Calculated properties

Y₈AuGe₅ (I4̄), Ge-site As (site 1 of 2), on 1 of 10 sublattice sites by HISS => density of states N(E) averaged over approximately EF ± 0.4 eV 0.393 states/eV per atom